Simulation summary

YAu2Ge2 (P4/nmm)
functional: r²SCAN
formation energy: -0.49 eV per atom